Computed values

Task: estimate the r2SCAN result for Na8(HPO4)(PO4)2 (Pmn21).
Answer: average volume per atom 13.5 Å^3/atom

Task: estimate the r2SCAN result for YBaS2 (No. 166).
Answer: average volume per atom 25.9 Å^3/atom

Q: What does r2SCAN give for hexagonal lithium zinc antimonide?
A: The average volume per atom is 20.3 Å^3/atom.

Q: What does r2SCAN give for Be3Co8B6 (No. 65) (nonmagnetic calculation)?
A: The average volume per atom is 8.0 Å^3/atom.

Q: What does r2SCAN give for BeP2O4F4 (No. 122)?
A: The average volume per atom is 15.5 Å^3/atom.

Task: estimate the r2SCAN result for Sm4O4S3 (No. 38).
Answer: average volume per atom 18.1 Å^3/atom

Task: estimate the r2SCAN result for Os2PaYGe4 (No. 71).
Answer: average volume per atom 18.9 Å^3/atom

Q: What does r²SCAN+rVV10 give for TiThO4 (No. 88)?
A: The average volume per atom is 13.0 Å^3/atom.